At the DD-r2SCAN level, the complex formed by substitutional Sn and a Si vacancy in silicon (spin state with total moment 1 μB for defect charge +1 and 2 μB for defect charge 0) (remark: it has rearranged away from the named sites; the spin is unsure; such barriers missed their lab check, and real ones can be far lower) shows a Marcus capture barrier (hole capture at charge 0) of 0.22 eV. According to DFT (r2SCAN), substitutional N in germanium (spin state with total moment 0 μB for defect charge +1 and 1 μB for defect charge 0) (remark: such barriers missed their lab check, and real ones can be far lower) has a Marcus capture barrier (electron capture at charge +1) of 1.27 eV, a classical capture barrier from the configuration-coordinate curves (hole capture at charge 0) of 0.01 eV and a Marcus capture barrier (hole capture at charge 0) of 0.01 eV. According to hybrid DFT (HSE06), the C interstitial in monoclinic hafnium oxide [P21/c] (total magnetic moment 0 μB for q = 0 and 1 μB for q = -1, metastable configuration at q = -1) (remark: one charge is never the lowest (negative U); the host also self-traps holes; from an extrapolated curve; such barriers missed their lab check, and real ones can be far lower) has a Marcus capture barrier (hole capture at charge -1) of 0.91 eV. At the DD-r2SCAN level, the complex formed by a F-on-N substitution and a vacancy on the Ga sublattice in gallium nitride (spin state with total moment 1 μB for defect charge +2 and 2 μB for defect charge +1) (remark: the spin is unsure; may be a broken-symmetry spin state; other motions may carry the capture; such barriers missed their lab check, and real ones can be far lower) shows a Marcus capture barrier (electron capture at charge +2) of 2.19 eV. At the HISS level, the complex formed by a Sb-on-Si substitution and the H interstitial in zinc-blende GeSi [F-43m] (alloy with ordered site occupancy, spin-only moment 0 μ_B at charge state +2, 1 μ_B at charge state +1, higher-energy metastable configuration at charge state +1) (remark: one charge is never the lowest (negative U); the pair isn't bound at some charges; such barriers missed their lab check, and real ones can be far lower) shows a Marcus capture barrier (electron capture at charge +2) of 0.68 eV, a classical capture barrier from the configuration-coordinate curves (hole capture at charge +1) of 1.10 eV and a Marcus capture barrier (hole capture at charge +1) of 1.18 eV. According to DD-r2SCAN, F on C's site in 4H-SiC [P63mc] (on the quasi-cubic site of C, net spin 1 μB at charge +2 and 0 μB at charge +1) (remark: one charge is never the lowest (negative U); other motions may carry the capture; such barriers missed their lab check, and real ones can be far lower) has a Marcus capture barrier (electron capture at charge +2) of 0.58 eV. According to HISS, a Cd-on-Si substitution in quartz (silica) [P3221] (spin state with total moment 1 μB for defect charge +1 and 0 μB for defect charge 0) (remark: it has rearranged away from the named sites; the same atoms are lower as another defect; such barriers missed their lab check, and real ones can be far lower) has a Marcus capture barrier (hole capture at charge 0) of 0.03 eV. At the hybrid DFT (HSE06) level, interstitial F in monoclinic ZrO2 [P21/c] (net spin 1 μB at charge 0 and 0 μB at charge -1, in a metastable form at charge -1) (remark: the host also self-traps holes; such barriers missed their lab check, and real ones can be far lower) shows a Marcus capture barrier (hole capture at charge -1) of 0.00 eV. At the DFT (r2SCAN) level, an Au-on-Si substitution in beta-silicon nitride (spin state with total moment 1 μB for defect charge 0 and 0 μB for defect charge -1) (remark: the spin is unsure; such barriers missed their lab check, and real ones can be far lower) shows a Marcus capture barrier (hole capture at charge -1) of 0.04 eV. According to hybrid DFT (HSE06), Mn on Ga's site in beta-Ga2O3 [C2/m] (on the Ga site with 6 O neighbours at a mean 2.00 Å, net spin 3 μB at charge +1 and 4 μB at charge 0) (remark: such barriers missed their lab check, and real ones can be far lower) has a Marcus capture barrier (electron capture at charge +1) of 0.12 eV.